Calculated properties

Calculations on RhHf$_{5}$Sb$_{2}$ (space group I4/mcm, #140) with SOGGA yield a computed electronic band gap of 0.00 eV.
Calculations on neutral Ta on the vanadium site in VNb$_{2}$TaN$_{4}$ (space group P$\bar{6}$m2, #187) (relative to the pure elements, supercell of 32 atoms) with SevenNet-0 (machine-learned potential) yield a ΔE$_{f}$ of -0.87 eV.
With optB86b-vdW, we obtain for HfK$_{2}$H$_{6}$ (space group P$\bar{6}$2m, #189) an atomic volume of 12.4 Å^3/atom.
Calculations on Nb$_{8}$AsP$_{7}$ (space group Amm2, #38) with DFT-HSE06 yield a N(E) within ~0.4 eV of E$_{F}$ of 0.152 states/eV per atom.
With DFT-PBEsol, we obtain for the YLiS$_{2}$(001) surface (space group I4$_{1}$/amd, #141) (11.0 Å thick layer) a γ$_{surf}$ of 0.53 J/m2.
Calculations on neutral Au on the Zn site in ZnAu$_{4}$Ge (space group Fddd, #70) (relative to the pure elements, supercell of 36 atoms) with PET-OMat-S (machine-learned potential) (remark: doubtful: it relaxed to a cell whose proportions differ from the given one's by over 8%) yield a ΔE$_{f}$ of 0.47 eV.
With DD-RSH-CAM, we obtain for SiC$_{2}$N$_{4}$ (space group Pn$\bar{3}$m, #224) (remark: doubtful: the step to a band edge, which was taken from another method's bands, may not hold here) a computed electronic band gap of 7.45 eV.
Calculations on BeMgSi$_{2}$As$_{2}$P$_{2}$ (space group C2, #5) with DFT-PBEsol yield an atomic volume of 19.8 Å^3/atom.